crystal & system & theory & remark & ground-state spin multiplicity \\
\hline
gaseous CoH(chd)⁻ & anion of: (1,3-cyclohexadiene)hydridocobalt & ωB97M-V//ωB97X-D3(BJ) & a ground state's spin is unsure & 4 \\
gaseous ZrF⁻ & anion of: zirconium monofluoride & ωB97M-V//ωB97X-D3(BJ) & - & 3 \\
gaseous HCN & name: hydrogen cyanide & ωB97M-V//ωB97X-D3(BJ) & - & 1 \\
gaseous Zr(OH) & name: hydroxozirconium & ωB97M-V//ωB97X-D3(BJ) & - & 2 \\
gaseous CuCl(NH2)⁺ & rearranged, cation of: amidochlorocopper & ωB97M-V//ωB97X-D3(BJ) & - & 1 \\
gaseous NiH(acac)⁺ & cation of: (acetylacetonato)hydridonickel & ωB97M-V//ωB97X-D3(BJ) & - & 2 \\
gaseous SiPh & name: phenylsilicon & ωB97M-V//ωB97X-D3(BJ) & - & 2 \\
gaseous AlMe(SiMe3)⁻ & anion of: methyl(trimethylsilyl)aluminium & ωB97M-V//ωB97X-D3(BJ) & - & 1 \\
gaseous W(CO)3(PH3) & name: tricarbonyl(phosphine)tungsten & ωB97M-V//ωB97X-D3(BJ) & - & 1 \\
gaseous CClBr2⁻ & anion of: dibromochloromethyl radical & ωB97M-V//ωB97X-D3(BJ) & - & 1 \\
gaseous WO(NH2) & name: amidooxotungsten & ωB97M-V//ωB97X-D3(BJ) & - & 4 \\
gaseous Hf(EtCp)(NMe2)2⁻ & anion of: bis(dimethylamido)(ethylcyclopentadienyl)hafnium & ωB97M-V//ωB97X-D3(BJ) & more diffuse functions might bind the anion more & 1 \\
gaseous IrCp(OH2) & name: aqua(cyclopentadienyl)iridium & ωB97M-V//ωB97X-D3(BJ) & a ground state's spin is unsure & 3 \\
gaseous Ti(SH)⁺ & cation of: (sulfanyl)titanium & ωB97M-V//ωB97X-D3(BJ) & - & 3 \\
gaseous TaF2(OH) & name: difluoro(hydroxo)tantalum & ωB97M-V//ωB97X-D3(BJ) & - & 1 \\
gaseous Ni(NH2)⁺ & cation of: amidonickel & ωB97M-V//ωB97X-D3(BJ) & - & 3 \\